Simulation summary

According to HSE06-D3(BJ)//r²SCAN+rVV10, the etch step (*Si)2SiF2 + HF(g) + H2O(g) → (*Si)SiF3 + *SiH + H2O(g) (HF breaking the Si-Si back bond, with H2O as the proton's relay; once the site has reacted with 1 HF) on dimer-reconstructed Si(100)-(2×1) surface with each dimer atom capped by one H (simulation cell with a 1.18 nm² cross-section parallel to the surface) (remark: r2SCAN+rVV10 missed its lab check on barriers) has an activation barrier (from the adsorbed state) of 1.41 eV, a transition-state energy (relative to the separated reactants) of 0.68 eV and a reverse barrier (from the adsorbed products) of 1.83 eV.

At the HSE06-D3(BJ)//r²SCAN+rVV10 level, the reaction O-SiMe3* + O3 → O-SiMe2(OOOMe)* (oxidant's insertion; following O-H* + SiMe3(NMe2) → O-SiMe3* + HNMe2; the grafted Si is bonded to one O of the surface) on OH-terminated α-cristobalite SiO₂(101), 4.9 single SiOH/nm² (cell cross-section 1.63 nm² parallel to the surface) (remark: not checked against measurements; one determinant describes ozone poorly) shows an activation barrier (from the adsorbed state) of 1.27 eV, a transition-state energy (relative to the separated reactants) of 1.02 eV, a reverse barrier of 4.10 eV and an overall barrier (largest rise from any state to a later one) of 1.27 eV.

At the HSE06-D3(BJ)//r²SCAN+rVV10 level, the reaction CF3COOH → O2CCF3* + H* (opening one of the surface's Si-N bonds) on amorphous Si₃N₄, surface groups: 4.3 NH₂/nm² + 4.3 NH/nm² (cell footprint 1.16 nm²) (remark: r2SCAN+rVV10 missed its lab check on barriers; its edge-sharing tetrahedra may be unusually reactive; one patch of a glass that a learned potential made; the slab has a lower form) shows an activation barrier (from the adsorbed state) of 0.05 eV, a transition-state energy (relative to the separated reactants) of -0.87 eV and a largest barrier from a minimum on the path itself of 0.48 eV.

At the r²SCAN+rVV10 level, the ligand transfer O* + SiF4 → O-SiF3* + F*, which hands F to a top Al atom (originally bonded to 3 O) on adsorbate-free amorphous Al₂O₃ (simulation cell with a 1.11 nm² cross-section parallel to the surface) (remark: not checked against measurements; one patch of a glass that a learned potential made; the saddle may be that of another motion) shows an activation barrier (from the adsorbed state) of 0.01 eV, a transition-state energy (relative to the separated reactants) of -2.13 eV, a reverse barrier of 0.03 eV and an overall barrier (largest rise from any state to a later one) of 0.01 eV.

According to r²SCAN+rVV10, the reaction H* + H* → H2(g) (recombinative desorption) at the two atoms of one dimer (Ge-H and Ge-H) on H-covered Si(001)-2×1, with its top layer of Ge (2.36 nm² cell) (remark: this method missed its lab check on barriers) has an activation barrier of 2.28 eV and a reverse barrier (from the adsorbed products) of 0.82 eV.